First-principles data

ωB97M-V//r2SCAN+rVV10 predicts that the reaction Zr* + 4 F* + 2 CH4(g) → Zr vacancy + ZrF2(CH3)2(g) + 2 HF(g) at a top Zr atom (originally bonded to 6 F) on amorphous ZrF₄ (a-ZrF₄) (1.39 nm² cell) (remark: r2SCAN+rVV10 missed its lab check on which materials etch; one site of one small amorphous model) has an overall reaction energy per atom removed of 7.74 eV.

HSE06-D3(BJ)//r2SCAN+rVV10 gives the reaction Zr* + 4 F* + 2 SiCl4(g) → ZrF2Cl2(g) + 2 SiFCl3(g) at the added Zr atom (originally bonded to 6 F) on β-ZrF4(100) with one added ZrF4 unit (1.54 nm² cell) (remark: r2SCAN+rVV10 missed its lab check on which materials etch) an overall reaction energy per atom removed of 1.06 eV.

rev-vdW-DF2//r2SCAN+rVV10 gives the reaction Al* + 3 F* + H2(g) → Al vacancy + AlHF2(g) + HF(g) at a top Al atom (originally bonded to 2 O and 2 F) on a-Al₂O₃ with an areal fluorine density of 7.2×10¹⁴ cm⁻² (1.11 nm² cell) (remark: r2SCAN+rVV10 missed its lab check on which materials etch; one patch of a glass that a learned potential made; the surface is metastable, as it has a lower form) an overall reaction energy per atom removed of 4.28 eV.

ωB97M-V//r2SCAN+rVV10 predicts that the reaction Al* + 3 F* + Ga(NMe2)3(g) → Al vacancy + AlF2(NMe2)(g) + GaF(NMe2)2(g) at a top Al atom (originally bonded to 5 F) on α-AlF₃ (11-20) (1.39 nm² cell) (remark: r2SCAN+rVV10 missed its lab check on which materials etch) has an overall reaction energy per atom removed of 4.22 eV.

r2SCAN+rVV10 gives the reaction Hf* + 4 Cl* + 2 HBr(g) → Hf vacancy + HfCl2Br2(g) + 2 HCl(g) at a top Hf atom (originally bonded to 4 O and 3 Cl) on Cl-terminated (-111) surface of monoclinic HfO₂ with 9.2 Cl atoms per nm² (1.31 nm² cell) (remark: this method missed its lab check on which materials etch; includes the strain of a crowded layer; may include a rearrangement of the surface) an overall reaction energy per atom removed of 1.51 eV.